DFT results

## clean W(110), reaction [C8H20NSi]* + HfCl4 → Cl* + [C8H20NSi]HfCl3* at a full inhibitor layer of (tert-butyl)(dimethylamino)dimethylsilane (bound by SiMe2(tBu)(NMe2) → SiC8H20N* + ½ H2; 2.0 per nm²), 1.48 nm² supercell, gas pressure 10 Pa
transition-state theory on r2SCAN+rVV10 results
remark: not checked against measurements; an unconfirmed saddle; the product can fall back, so it assumes a further step that takes 1 s; with estimated vibrations
log10 of the net rate per site in s⁻¹, ignoring competing reactions (150 °C): -19.4
log10 of the net rate per site in s⁻¹, ignoring competing reactions (250 °C): -18.3
log10 of the net rate per site in s⁻¹, ignoring competing reactions (350 °C): -17.6

## TiN(111), with a full layer of F in the places of the next N, reaction F* + MoCl5 → Cl* + MoFCl4, 0.93 nm² cell
optB88-vdW//r2SCAN+rVV10 results
remark: not checked against measurements
reaction energy (from the separated reactants to the adsorbed products): -0.78 eV
reaction energy (from the separated reactants to the separated products): -0.04 eV
desorption energy of the gaseous product: 0.74 eV

## a-HfO₂ slab with 6.7 surface OH per nm², reaction CoCp2 → Co(C5H5)* + C5H5* (CoCp2 = bis(cyclopentadienyl)cobalt), 1.19 nm² supercell, gas pressure 10 Pa
transition-state theory on optB88-vdW//r2SCAN+rVV10 results
remark: r2SCAN+rVV10 missed its lab check on sticking probabilities; a lower path may exist; a spin crossing wasn't calculated; a structure isn't fully relaxed; its electronic state is in doubt; one patch of a glass that a learned potential made; the path was followed in a higher electronic state; the saddle covers only part of the step; with estimated vibrations
log10 of the rate constant of the reaction from the adsorbed state in s⁻¹ (250 °C): -6.1

## amorphous Si₃N₄ with surface densities of 4.3 NH₂ and 4.3 NH per nm², reaction N-[C6H12BO2]* + HfCl4 → N-HfCl3* + [C6H12BO2]Cl at a full inhibitor layer of pinacolborane (bound by HBpin + H* → BC6H12O2* + H2; 1.7 per nm²), less one molecule per cell,, 1.16 nm² supercell
r2SCAN+rVV10 results
remark: one patch of a glass that a learned potential made; the slab has a lower form
Bader charge of the reacting N atom at the transition state: -2.13 e
Bader charge of the reacting B atom at the transition state: 2.28 e
Bader charge of the reacting Hf atom at the transition state: 2.51 e
Bader charge of the reacting Cl atom at the transition state: -0.75 e

## dried non-crystalline SiO₂ featuring exposed, strained Si sites and free OH groups at an areal density of 1.4 nm⁻², HfCl4 adsorbed, 1.45 nm² supercell, gas pressure 10 Pa
transition-state theory on HSE06-D3(BJ)//r2SCAN+rVV10 results
remark: not checked against measurements; one patch of a glass that a learned potential made; the slab has a lower form
log10 of the equilibrium fractional coverage by the intact molecule, ignoring reactions (250 °C): -1.1

## a-Al₂O₃ slab with 7.2 surface OH per nm², reaction C8H11O2Si* + H* → C6H6 + C2H6O2Si* at a full inhibitor layer of trimethoxy(phenyl)silane (bound by SiPh(OMe)3 + H* → SiC8H11O2* + CH4O; 1.8 per nm²), 1.11 nm² supercell
transition-state theory on ωB97M-V//r2SCAN+rVV10 results
remark: r2SCAN+rVV10 missed its lab check on layers' densities and losses; one patch of a glass that a learned potential made; the slab has a lower form; with estimated vibrations
log10 of the net rate per site in s⁻¹, ignoring competing reactions (150 °C): -4.4
log10 of the net rate per site in s⁻¹, ignoring competing reactions (250 °C): -1.2
log10 of the net rate per site in s⁻¹, ignoring competing reactions (350 °C): 1.1
log10 of the net rate per site in s⁻¹, ignoring competing reactions (450 °C): 2.7

## clean Cu(110), MoCl5 adsorbed on a full inhibitor layer of aniline (bound by aniline → C6H6N* + ½ H2; 3.7 per nm²), 1.08 nm² supercell, gas pressure 10 Pa
transition-state theory on optB88-vdW//r2SCAN+rVV10 results
remark: not checked against measurements; each molecule is taken to wait as the bound ion; it binds more strongly between the inhibitors; the adsorbed precursor is ionized, so this holds only at about one per cell; with estimated vibrations
log10 of the equilibrium fractional coverage by the intact molecule, ignoring reactions (400 °C): -3.2

## clean Ru(0001), reaction [C8H17S]* + HfCl4 → Cl* + [C8H17S]HfCl3 at a full inhibitor layer of 1-octanethiol (bound by OctSH → C8H17S* + ½ H2; 5.7 per nm²), 1.57 nm² supercell, gas pressure 10 Pa
transition-state theory on r2SCAN+rVV10 results
remark: not checked against measurements; from a constrained structure, not a true saddle; the final products' energy is unknown; the top may be a constrained point on the way into the layer; with estimated vibrations
log10 of the net rate per site in s⁻¹, ignoring competing reactions (150 °C): -33.7
log10 of the net rate per site in s⁻¹, ignoring competing reactions (250 °C): -27.4
log10 of the net rate per site in s⁻¹, ignoring competing reactions (350 °C): -23.0

## clean Mo(110), MoCl5 adsorbed on a full inhibitor layer of (dimethylamino)dimethyl(3,3,3-trifluoropropyl)silane (bound by SiMe2(C2H4CF3)(NMe2) → SiC7H15NF3* + ½ H2; 2.0 per nm²), 1.54 nm² supercell
transition-state theory on optB88-vdW//r2SCAN+rVV10 results
remark: not checked against measurements; the adsorbed precursor is ionized, so this holds only at about one per cell; with estimated vibrations
Arrhenius activation energy of molecular desorption (400 °C): 1.85 eV
log10 of the rate constant of molecular desorption in s⁻¹ (250 °C): -1.1
log10 of the rate constant of molecular desorption in s⁻¹ (400 °C): 3.0
log10 of the rate constant of molecular desorption in s⁻¹ (550 °C): 5.5